Calculated properties

intermetallic Ti4CoNiAl5 (Pm), -3% (010) biaxial strain | EAM (force field) (remark: doubtful: it relaxed to a cell whose proportions differ from the given one's by over 8%) | elastic strain energy: 11.66 meV/atom | mean in-plane stress σ∥ (positive = tensile): -3.918 GPa